[DFT-HSE06] reidite (ZrSiO4) [I41/a], Pt substituting for Zr, 1 in 4: calculated largest eigenvalue gap in the neighborhood of the Fermi level = 3.589 eV, calculated ε(lowest unoccupied) − ε(highest occupied) = 3.589 eV; vs experiment: undoped ZrSiO4 (amorphous): band gap 6.0 eV
[OFR2] NiCu3Al [R3m]: N(E) within ~0.2 eV of EF = 0.535 states/eV per atom, largest on-site spin moment = 0.157 μB
[DFT-r2SCAN] Pd5BiSe2, Sb substituting for Bi in a sheet, 1 in 4: N(E) within ~0.4 eV of EF = 0.521 states/eV per atom
[HSE12s] MoSn₂O₆ [P4₂/mnm], F substitutional on O (site 1 of 2), substitution level 1/24: calculated largest eigenvalue gap in the neighborhood of the Fermi level = 1.735 eV, calculated ε(lowest unoccupied) − ε(highest occupied) = 1.735 eV, total spin moment per cell = 9 μB, largest on-site spin moment = 1.942 μB
[DFT-PBEsol] Pt₂CuAl₃ [P4̄m2], neutral vacant Al site (next to 4 Pt), 24-atom supercell, referenced to the pure elements: E_form = 2.5 eV
[DFT-HSE06] Mg3SnSe4 [I-42m], (100) surface, 6.1 Å film: calculated minimum direct band gap = 1.782 eV
[DFT-PBEsol] wurtzite indium(III) phosphide [P6₃mc], Mn substitutional on In, substitution level 1/18: total spin moment per cell = 4 μB, largest on-site spin moment = 3.480 μB
[r2SCAN+D3(BJ)+SOC] SrCaAuAl [Amm2], (110)-oriented surface, 10.9 Å thick: N(E) within ~0.2 eV of EF = 0.734 states/eV per atom